[r2SCAN on HSE06 geometries] monoclinic HfO2 (P2_1/c), Tc at the Hf position, defect charge 0, electron spin 3/2, point symmetry ~C1: sum of Hf atomic spin populations = 0.06 electrons, sum of O atomic spin populations = 0.55 electrons, sum of Tc atomic spin populations = 2.39 electrons